## elemental gallium-I (010), d_slab = 11.6 Å
PBE results
E_surf: 0.80 J/m^2
experiment: Ga (Cmce): mean surface energy = 0.77 J/m² (293 K)

## cubic W₄ZrHf (F4̄3m)
SevenNet-0 (machine-learned potential) results
mean atomic volume: 18.6 A^3/atom